Simulation summary

Compound & Case & Functional & Remark & pKa (25 °C) \\
\hline
acid dissociation [ReO₃F(H₂O)₂] ⇌ [ReO₃F(OH)]⁻ + H₂O + H⁺ in aqueous solution & - & PBE0-D3(BJ)/SMD//B3LYP-D4 with 12 explicit outer waters & the same calculation in ωB97M-V/SMD missed its lab check; the method's mean absolute error on like measurements is 2.2 log units & 3.4 \\
the aqueous equilibrium [Ti(OH)4(H2O)2] ⇌ [TiO(OH)3]⁻ + 2 H2O + H⁺ & - & ωB97M-V/C-PCM//B3LYP-D4 with no outer waters and a literature proton hydration energy & the same calculation in ωB97M-V/SMD missed its lab check & 3.5 \\
the aqueous equilibrium [Co(NO3)(H2O)5]⁺ ⇌ [Co(NO3)(OH)(H2O)4] + H⁺ & ligand, in any protonation state: nitrate & PBE0-D3(BJ)/SMD//B3LYP-D4 with no outer waters and a literature proton hydration energy & the same calculation in ωB97M-V/SMD missed its lab check; the method's mean absolute error on like measurements is 4.1 log units & 11.8 \\
the aqueous equilibrium [Zr(OH)3(H2O)3]⁺ ⇌ [Zr(OH)4(H2O)2] + H⁺ & - & r2SCAN-D4/SMD//B3LYP-D4 with no outer waters and a literature proton hydration energy & the same calculation in ωB97M-V/SMD missed its lab check; the method's mean absolute error on like measurements is 4.0 log units & 4.5 \\
reaction [MoO₂(C₄H₄O₆)(OH)(H₂O)]⁻(aq) ⇌ [MoO₂(C₄H₃O₆)(OH)(H₂O)]²⁻(aq) + H⁺(aq) & ligand, in any protonation state: L-tartrate & ωB97M-V/C-PCM//B3LYP-D4 with no outer waters and a literature proton hydration energy & the same calculation in ωB97M-V/SMD missed its lab check & 3.6 \\
[WO₂(C₄H₄O₆)(OH)]⁻ + H₂O = [WO₂(C₄H₃O₆)(OH)(H₂O)]²⁻ + H⁺ (aqueous) & ligand, in any protonation state: L-tartrate & PBE0-D3(BJ)/SMD//B3LYP-D4 with 12 explicit outer waters & the same calculation in ωB97M-V/SMD missed its lab check; the method's mean absolute error on like measurements is 2.2 log units & 2.4 \\
dissociation step [CoF(H₂O)₅]⁺ = [CoF(OH)(H₂O)₄] + H⁺ (aqueous) & - & ωB97M-V/C-PCM//B3LYP-D4 with no outer waters and a literature proton hydration energy & the same calculation in ωB97M-V/SMD missed its lab check & 10.8 \\
reaction [Pd(OH)₅(H₂O)]⁻(aq) ⇌ [Pd(OH)₆]²⁻(aq) + H⁺(aq) & - & DLPNO-CCSD(T)/CBS//B3LYP-D4 plus ωB97M-V/SMD solvation with no outer waters and a literature proton hydration energy & the same calculation in ωB97M-V/SMD missed its lab check; the method's mean absolute error on like measurements is 4.4 log units & 11.5 \\